DFT results

TiSi₃C₄ (space group P3m1, no. 156) (at 7.5 GPa) was studied in HSE, where its calculated electronic band gap equals 1.7 eV. Within PBEsol+DMFT, MnRuNiGa (space group I4̄m2, no. 119) is found to have a maximum PM-phase persistent d-shell moment of 3.433 μ_B and a maximum instantaneous local moment of a d shell of 3.625 μ_B.